Simulation summary

| crystal | symmetry | case | functional | remark | result |
|---|---|---|---|---|---|
| nitrided SiO2 film on the Si(001) substrate | - | Si atom (bonded to 3 O at 1.61 to 1.62 Å and 1 S at 2.10 Å; bonded to the added S; 1.7 Å into the amorphous SiO2 from the interface) at an N dangling bond (backed by two Si) with S in place of the N (charge 0; 2.1 Å into the amorphous SiO2 from the interface) in a stack | PBEsol ΔSCF on HSE06 geometries | atoms' shifts narrowly missed their lab check; one small model of the interface; the frozen core made Si's shifts 12% too large in test molecules | E_B(Si 2p, with defect) − E_B(Si 2p, same atom without defect) 0.06 eV; contribution of initial-state effects to the silicon 2p XPS shift compared with the same atom without the defect 0.30 eV; final-state (screening) contribution to the Si 2p binding energy shift relative to the same atom in the defect-free structure -0.24 eV |
| quartz (silicon(IV) oxide) | P3221, trigonal | Sc-on-Si substitution (Sc_Si), charge -1, atom: Si with 4 O at 1.58 to 1.64 Å, 3.2 Å from the defect | r2SCAN ΔSCF | such values missed their lab check; the frozen core may make Si's shifts 10 to 20% too large | E_B(Si 2p) − E_B(Si 2p, perfect crystal) -1.52 eV; initial-state term of ΔE_B(Si 2p) (defective minus perfect crystal) -1.43 eV; final-state contribution to the Si 2p core-level shift relative to the perfect crystal -0.09 eV |